Calculated properties

formula	case	method	remark	result
diamond cubic Si	Ni_Si defect, charge -1, spin 1/2, about Cs symmetry, nucleus: Si with 4 Si at 2.35 to 2.40 Å, 3.64 Å from the atom with the most spin, mean of 4 alike	HSE	not the lowest state that a search found; the ground state is unsure	site spin magnetisation (Voronoi-cell integration) 0.016 electrons; integrated s spin density inside the atomic PAW sphere 0.002 electrons; Np↑ − Np↓ in the atom's PAW sphere 0.006 electrons
4H-SiC	Cr_Si defect, 4H polytype, charge +1, spin 1/2, on the hexagonal site of Si, about C1 symmetry, nucleus: Cr with 4 C at 1.89 to 1.90 Å, part of the defect and with the most spin	HSE	-	site spin magnetisation (Voronoi-cell integration) 1.247 electrons; integrated s spin density inside the atomic PAW sphere 0.015 electrons; Np↑ − Np↓ in the atom's PAW sphere -0.010 electrons; d-orbital spin population in the atom's PAW sphere 1.229 electrons
β-Si3N4	Vac_Si defect, charge 0, spin 1, about Cs symmetry, nucleus: Si with 4 N at 1.70 to 1.74 Å, 1.7 Å from the atom with the most spin, mean of 2 alike	DD-PBE0 on HSE06 geometries	-	site spin magnetisation (Voronoi-cell integration) 0.006 electrons
m-HfO2	Mo_i defect, charge -3, spin 1/2, about C1 symmetry, nucleus: Mo with 4 O at 2.10 to 2.23 Å and 6 Hf at 2.55 to 2.75 Å, part of the defect and with the most spin	HSE	this charge is never the stable one	site spin magnetisation (Voronoi-cell integration) 0.482 electrons; integrated s spin density inside the atomic PAW sphere 0.012 electrons; Np↑ − Np↓ in the atom's PAW sphere 0.013 electrons; d-orbital spin population in the atom's PAW sphere 0.289 electrons; Nf↑ − Nf↓ in the atom's PAW sphere 0.001 electrons